rock-salt LiCl [Fm-3m, #225], using the r²SCAN-relaxed structure by GLLB-SC => computed lowest direct bandgap 10.46 eV [expt.: band gap 9.5 eV (approximate, exciton absorption not clearly separated, optical absorption)]
zinc-blende ZnSe [F-43m, #216], using the r²SCAN-relaxed structure by PBE0 => computed lowest direct bandgap 3.04 eV [expt.: band gap 2.6 eV (cubic)]